compound & space group & theory & result & measured \\
\hline
C10H20N6NiO8S2 & P-1 & r²SCAN+rVV10 shifted to the HSE06 gap & n (λ = 589 nm, E at 43° to b) 1.56; n(589 nm) at 30° from the a axis 1.75; index of refraction at 589 nm for light polarized 44° from the c-axis 1.87 & - \\
C19H11NO2RuS & P-1, No. 2 & r²SCAN+rVV10 shifted to the HSE06 gap & n(589 nm) at 39° from the a axis 1.83; index of refraction at 589 nm for light polarized 38° from the c-axis 2.17; n (λ = 589 nm, E at 48° to b) 2.30 & - \\
C14H15ClN4O & P-1 & r²SCAN+rVV10 shifted to the HSE06 gap & index of refraction at 589 nm for light polarized 26° from the c-axis 1.67; n(589 nm) at 35° from the a axis 1.85; n (λ = 589 nm, E at 34° to b) 1.99 & - \\
NaIn2VF6 & R-3m & r²SCAN+U shifted to the HSE06 gap & index of refraction at 589 nm for light polarized perpendicular to the c-axis 1.82; refractive index n_c at 589 nm 1.81 & - \\
CrON & C2/m, No. 12 & r²SCAN shifted to the HSE06 gap & n (λ = 589 nm, E at 19° to b) 3.69; index of refraction at 589 nm for light polarized 19° from the c-axis 4.18; n(589 nm) at 11° from the a axis 4.61 & - \\
RbAgO2 & Cmcm, No. 63 & r²SCAN shifted to the HSE06 gap & real part of the refractive index for E ∥ a at 589 nm 1.60; n_b(589 nm) 2.15; refractive index n_c at 589 nm 2.38 & - \\
TmLuCu2O2Se2 & P4mm, No. 99 & r²SCAN shifted to the HSE06 gap & index of refraction at 589 nm for light polarized perpendicular to the c-axis 2.85; refractive index n_c at 589 nm 2.70 & - \\
Rb3La2AcSe6 & C2/m, No. 12 & r²SCAN+rVV10 shifted to the HSE06 gap & RI (λ = 589 nm, ⊥ ab plane) 2.23; n_b(589 nm) 2.38; real part of the refractive index for E ∥ a at 589 nm 2.38 & - \\
K3LaCe2Se6 & C2/m, No. 12 & r²SCAN+rVV10 shifted to the HSE06 gap & RI (λ = 589 nm, ⊥ ab plane) 2.05; real part of the refractive index for E ∥ a at 589 nm 2.17; n_b(589 nm) 2.17 & - \\
PtS2 & R-3m & r²SCAN+rVV10 shifted to the HSE06 gap & index of refraction at 589 nm for light polarized perpendicular to the c-axis 5.06; refractive index n_c at 589 nm 4.09 & - \\
TlAgReCl6 & P-31c, No. 163 & r²SCAN+rVV10 shifted to the HSE06 gap & index of refraction at 589 nm for light polarized perpendicular to the c-axis 2.14; refractive index n_c at 589 nm 2.08 & - \\
LiTl2MnBr5 & Cmc21, No. 36 & r²SCAN+U+rVV10 shifted to the HSE06 gap & real part of the refractive index for E ∥ a at 589 nm 2.16; n_b(589 nm) 2.16; refractive index n_c at 589 nm 2.12 & - \\
Li3Ca3Bi2Sb & P-62m, No. 189 & r²SCAN shifted to the HSE06 gap with spin–orbit coupling & index of refraction at 589 nm for light polarized perpendicular to the c-axis 4.61; refractive index n_c at 589 nm 3.65 & - \\
Li2HgSI2 & Cmc21, No. 36 & r²SCAN+rVV10 shifted to the HSE06 gap & real part of the refractive index for E ∥ a at 589 nm 1.99; n_b(589 nm) 2.14; refractive index n_c at 589 nm 2.21 & - \\
K3PaS8 & I-42m, No. 121 & r²SCAN+rVV10 shifted to the HSE06 gap & index of refraction at 589 nm for light polarized perpendicular to the c-axis 2.23; refractive index n_c at 589 nm 2.48 & - \\
RbKTiO3 & P21/m, No. 11 & r²SCAN shifted to the HSE06 gap & n(589 nm) at 21° from the a axis 1.78; n_b(589 nm) 1.84; index of refraction at 589 nm for light polarized 42° from the c-axis 1.85 & - \\
InPS4 & I-4, No. 82 & r²SCAN shifted to the HSE06 gap & index of refraction at 589 nm for light polarized perpendicular to the c-axis 2.43; refractive index n_c at 589 nm 2.38 & refractive index = 2.3784 (at 577 nm, in the basal plane), refractive index = 2.5125 (at 508.6 nm, along c) \\
CsCaInO3 & Cmcm, No. 63 & r²SCAN shifted to the HSE06 gap & real part of the refractive index for E ∥ a at 589 nm 1.88; n_b(589 nm) 1.90; refractive index n_c at 589 nm 1.89 & - \\
C11H12O5 & P1, No. 1 & r²SCAN+rVV10 shifted to the HSE06 gap & n(589 nm) at 49° from the a axis 1.53; index of refraction at 589 nm for light polarized 38° from the c-axis 1.83; n(589 nm) at 51° from the a axis 1.86 & - \\
KFe(HSO4)(SO4)·2H2O & P1 & r²SCAN+U shifted to the HSE06 gap & index of refraction at 589 nm for light polarized 40° from the c-axis 1.57; n(589 nm) at 30° from the a axis 1.59; n (λ = 589 nm, E at 32° to b) 1.59 & - \\
Cs8ZrMo6O24 & C2/m, No. 12 & r²SCAN shifted to the HSE06 gap & n(589 nm) at 52° from the a axis 1.85; n_b(589 nm) 1.85; index of refraction at 589 nm for light polarized 34° from the c-axis 1.87 & - \\
RbHgFe2Br8 & P-1 & r²SCAN+U+rVV10 shifted to the HSE06 gap & index of refraction at 589 nm for light polarized 5° from the c-axis 2.01; n(589 nm) at 23° from the a axis 2.06; n (λ = 589 nm, E at 40° to b) 2.13 & - \\
C18H18O6Zn & C2, No. 5 & r²SCAN+rVV10 shifted to the HSE06 gap & n(589 nm) at 11° from the a axis 1.87; index of refraction at 589 nm for light polarized 22° from the c-axis 1.90; n_b(589 nm) 1.98 & - \\
CaHfGe2O7 & C2 & r²SCAN shifted to the HSE06 gap & index of refraction at 589 nm for light polarized 18° from the c-axis 1.78; n_b(589 nm) 1.81; n(589 nm) at 30° from the a axis 1.82 & - \\